Simulation summary

compound, space group, case, method, remark, result
IrCu5, P4/mmm, -, r2SCAN, -, formation energy 0.08 eV per atom
CdCu4MgO6, "Pmm2, no. 25", -, SevenNet-0 (machine-learned potential), without LO-TO splitting, highest zone-center phonon frequency 521 cm⁻¹
AlMn2W, "P4/mmm, no. 123", -, rMS-RPBEl, doubtful, net magnetic moment 0.20 μB per atom
BaCaAl4Se4Te4, C222, -, SCAN, -, median energy of the optical transitions 5.460 eV
AuO3Pr, "R-3c, no. 167", -, r2SCAN+SOC, -, calculated band gap 0.00 eV
AlSiTe3, C2/m, -, GW (G₀W₀@r2SCAN), -, calculated smallest direct gap 1.989 eV
O (oxygen), "C2/m, no. 12", under 4.5 GPa, PBEsol+D3(BJ), -, volume 9.6 Å³ per atom
Hf2MoSnTe6S2, P2/m, -, LDA, -, density of states within about 0.4 eV of the Fermi level 0.535 states/eV per atom; spin polarisation near the Fermi level 15.72 %; largest spin moment on one atom 1.070 μB